1. Nb3W2Mo4 in P-3m1, V substituting for Mo (next to 4 Nb and 4 W), 1 in 16: r2SCAN+SOC DOS near E_F (about ±0.4 eV) 0.533 states/eV per atom
2. Ta3Si5C8 in Pm, #6, Al dopant on a Si site (Al_Si) (site 4 of 5), site fraction 1/10: r2SCAN+SOC DOS near E_F (about ±0.4 eV) 0.344 states/eV per atom
3. Mn-Au-Zn compound MnAuZn6 in P4/mmm, #123, Ag dopant on a Zn site (Ag_Zn) (next to 4 Mn and 8 Zn), dopant: Ag, 16.7%: MS-B86bl DOS near E_F (about ±0.4 eV) 0.326 states/eV per atom, spin polarization near E_F -28.70 %, total spin magnetic moment of the cell 3.726 Bohr magnetons, maximum site-projected spin moment 3.751 Bohr magnetons
4. copper gallium telluride (CuGa2Te4) in P-42m, #111, neutral Te vacancy (V_Te), periodic cell with 28 atoms: r2SCAN meta-GGA DOS near E_F (about ±0.4 eV) 0.379 states/eV per atom
5. Mg-Cu-In compound MgCu2In in P63/mmc, #194, Ni dopant on a Cu site (Ni_Cu), site fraction 1/12: r2SCAN+rVV10 DOS near E_F (about ±0.4 eV) 0.294 states/eV per atom
6. Mg-Rh-In compound Mg6RhIn2 in P31m, #157, Al dopant on an In site (Al_In), site fraction 1/12: r2SCAN meta-GGA (remark: doubtful) DOS near E_F (about ±0.4 eV) 0.353 states/eV per atom
7. La-Sc-Hf-Pt compound LaScHfPt2 in I-4m2, #119, Zr dopant on a Hf site (Zr_Hf), dopant: Zr, 11.1%: GGA-PBEsol DOS near E_F (about ±0.4 eV) 0.834 states/eV per atom
8. Sr-Ir-Pt compound Sr2IrPt in R3m, #160: vdW-DF2 DOS near E_F (about ±0.4 eV) 0.816 states/eV per atom
9. Sr-Zn-Al compound Sr2ZnAl3 in Cm, #8, La dopant on a Sr site (La_Sr) (site 2 of 2), site fraction 1/8: HSE06 hybrid DFT DOS near E_F (about ±0.4 eV) 0.313 states/eV per atom
10. hafnium zirconium molybdenum germanide (Hf3ZrMo2Ge4) in Amm2, #38: v2-sregTM DOS near E_F (about ±0.4 eV) 0.339 states/eV per atom
11. Sr-Ag-Ga compound SrAg3Ga2 in P6/mmm, #191, neutral Sr vacancy (V_Sr), periodic cell with 36 atoms: GGA-PBEsol DOS near E_F (about ±0.4 eV) 0.424 states/eV per atom
12. Ge2MnSe4 in R-3m, #166, Re dopant on a Mn site (Re_Mn), site fraction 1/4: DFT-LDA DOS near E_F (about ±0.4 eV) 0.392 states/eV per atom, spin polarization near E_F 15.54 %, total spin magnetic moment of the cell 10.84 Bohr magnetons, maximum site-projected spin moment 3.772 Bohr magnetons
13. AlSbSe4 in C2/m, neutral Al vacancy, 36-atom cell: r2SCAN+D3(BJ) DOS near E_F (about ±0.4 eV) 0.274 states/eV per atom
14. triclinic CuWO4, Ca dopant on a W site (Ca_W), site fraction 1/4: GGA-PBEsol (remark: not the ground state) DOS near E_F (about ±0.4 eV) 0.351 states/eV per atom, spin polarization near E_F -6.22 %, total spin magnetic moment of the cell 1.983 Bohr magnetons, maximum site-projected spin moment 0.774 Bohr magnetons
15. Co-Ga-Al compound CoGa4Al in I4/mcm, #140, Zn dopant on an Al site (Zn_Al), site fraction 1/4: GGA-PBEsol DOS near E_F (about ±0.4 eV) 0.429 states/eV per atom
16. TaWS3Se in P1, #1: HSE06+D3(BJ) DOS near E_F (about ±0.4 eV) 0.302 states/eV per atom